| Crystal | Symmetry | Case | Functional | Electron work function [eV] |
|---|---|---|---|---|
| FePd | No. 166 | (11-20) facet, 9.3 Å thick layer | optB88-vdW | 4.67 |